harmonic transition-state theory on rev-vdW-DF2 gives the reaction CuI* + SiH3* → Cu* + SiH3I* on Cu(111) (remark: this method missed its lab check on barriers) a log10 of the forward rate constant in s⁻¹ (200 °C, per site at unit coverages) of 1.3, a log10 of the forward rate constant in s⁻¹ (300 °C, per site at unit coverages) of 3.1, a log10 of the forward rate constant in s⁻¹ (400 °C, per site at unit coverages) of 4.4 and a log10 of the backward rate constant in s⁻¹ (300 °C, per site at unit coverages) of 12.3.